- Na3Cd2UO6 (C2/m): HSE06 hybrid DFT calculated minimum direct band gap 2.98 eV
- Co2(TeO3)Cl2 (P21/m): r²SCAN+U+rVV10 hole mass 5° off the bc-plane normal 2.2 mₑ, hole effective mass along [010] 3.0 mₑ, effective mass of holes at 5° to the c-axis 5.5 mₑ
- Tl3SbSe3 (P213): r²SCAN+rVV10 formation energy from the elements -0.42 eV per atom
- ZrFe3 (P63/mmc): r2SCAN meta-GGA Zr-4d N(E_F) per eV per Zr atom 0.46, Fe-3d N(E_F) per eV per Fe atom 0.36
- PdGeSbO6 (C2/c): r²SCAN shifted to the HSE06 gap 589 nm refractive index along an indicatrix axis inclined at 26° to a 3.04, index of refraction for b-polarized light (589 nm) 3.22, refractive index (589 nm, 25° from c) 3.49
- La5AgAu4 (P4/mmm): r2SCAN meta-GGA formation energy from the elements -0.72 eV per atom
- SrLa3V4O16 (P-4m2): HSE06 hybrid DFT calculated band-gap energy 0.34 eV
- Nb12AlSn3 (Pmmm): r2SCAN meta-GGA incompressibility 170 GPa
- ThNiIn (P-62m): r2SCAN meta-GGA volume per atom 21.4 Å^3/atom
- SrLa2YIr (P4/mmm): r2SCAN meta-GGA volume per atom 37.1 Å^3/atom
- La4Co3RuSi4 (P-4m2): r2SCAN meta-GGA (remark: metallic, and in good metals electrons carry most of the heat) B/G 1.44, longitudinal elastic wave velocity (v_l) 4.04 km s⁻¹, transverse sound velocity 2.43 km s⁻¹, mean sound velocity v_m 2.69 km s⁻¹, Θ_D 292 K, κ_min 0.66 W m-1 K-1
- CdZrI6 (P-31m): r²SCAN+rVV10 volume per atom 39.5 Å^3/atom
- K3Mg2VF9 (P-3m1): r²SCAN+U total magnetic moment per atom 0.20 μB/atom
- Rb2HoPuTe4 (P2/m): r²SCAN+rVV10 shifted to the HSE06 gap (remark: 4f levels left out) calculated absorption onset relative to the band gap 0.22 eV, lowest photon energy with direct absorption coefficient α_dir ≥ 10 μm⁻¹ 3.12 eV, α_dir(589 nm) 0.42 per μm, maximum theoretical PV efficiency for a 0.5-micrometer-thick absorber (direct absorption only) 15.0 %
- praseodymium oxyiodide (P4/nmm): r²SCAN+rVV10 effective mass of holes in the a–b plane 0.94 mₑ, hole effective mass along c 1.6 mₑ
- Ba6PdPt2 (P-31m): r²SCAN+rVV10 λ at the reflectance dip 430 nm, minimum reflectance of the dip 18 %
- CaAg(SeO3)2 (C2/c): r2SCAN meta-GGA total magnetic moment per atom 0.00 μB/atom
- CsKSiTeS2 (C2/m): r²SCAN+rVV10 tellurium 5s band centre (filled states only, valence band top at zero) -9.85 eV, electron occupation of the 5p subshell per tellurium atom 4.8, tellurium 5p band centre (filled states only, valence band top at zero) -1.03 eV, electron occupation of the 3p subshell per sulfur atom 4.9, sulfur 3p band centre (filled states only, valence band top at zero) -2.61 eV
- SrMg3Rh2 (P6/mmm): r2SCAN meta-GGA incompressibility 65 GPa
- YCrUO6 (P-31c): r²SCAN+U shifted to the HSE06 gap ordinary refractive index at 589 nm 2.23, refractive index along the c axis at 589 nm 2.04
- Rh9PdPt2 (P4/mmm): r2SCAN meta-GGA electron occupation of the 4d subshell per rhodium atom 8.2, band center ε_4d − E_F of occupied Rh states -2.94 eV, electron occupation of the 4d subshell per palladium atom 9.1, band center ε_4d − E_F of occupied Pd states -3.58 eV, electron occupation of the 5d subshell per platinum atom 8.8, band center ε_5d − E_F of occupied Pt states -4.15 eV
- Rb2CdI2Cl2 (I4/mmm): r²SCAN+rVV10 energy separation between the two highest valence bands 0.00 eV
- Co3Mn(PO4)4 (Pm): r²SCAN+U incompressibility 62 GPa
- AgCu4(PO4)3 (C2/c): r2SCAN meta-GGA P–O nearest-neighbor distance 1.52 Å, Cu–O nearest-neighbor distance 1.92 Å, Ag–O nearest-neighbor distance 2.47 Å
- Cs3CeSc2S6 (C2/m): r²SCAN+rVV10 average atomic basin volume of cesium from Bader analysis 34.1 Å3, average atomic basin volume of cerium from Bader analysis 20.2 Å3, average atomic basin volume of scandium from Bader analysis 10.6 Å3, average atomic basin volume of sulfur from Bader analysis 31.0 Å3
- ZnGa4Al4 (I4/mmm): r2SCAN meta-GGA ρλ product along the least favorable axis 6.73 ×10⁻¹⁶ Ω m²
- FrMnCmSe3 (Cmcm): r²SCAN+rVV10 shifted to the HSE06 gap lowest photon energy with direct absorption coefficient α_dir ≥ 1 μm⁻¹ 3.14 eV, calculated absorption onset relative to the band gap 0.20 eV, lowest photon energy with direct absorption coefficient α_dir ≥ 10 μm⁻¹ 3.41 eV, α_dir(589 nm) 0.00 per μm, maximum theoretical PV efficiency for a 0.5-micrometer-thick absorber (direct absorption only) 3.2 %
- Fe5Co2 (P-1): r2SCAN meta-GGA stiffness coefficient c45 17.5 GPa, stiffness coefficient c46 -28.4 GPa, stiffness coefficient c56 -0.2 GPa
- La6As2PS3 (C2/m): r²SCAN+rVV10 bandwidth of hyperbolic dispersion 0.00 eV, average interband ε₂ between 800 and 2500 nm 0.95
- K2TlInSe4 (I-4): r²SCAN+rVV10 formation energy from the elements -0.90 eV per atom
- LiBa3RuO6 (R-3c): r2SCAN meta-GGA effective mass of conduction electrons within the a–b plane 10 mₑ, effective electron mass in the c direction 13 mₑ
- Ca6IrTe2 (P-62m): r²SCAN+rVV10 intensity reflection coefficient at 450 nm 28 %, intensity reflection coefficient at 550 nm 42 %, intensity reflection coefficient at 633 nm 36 %, intensity reflection coefficient at 650 nm 36 %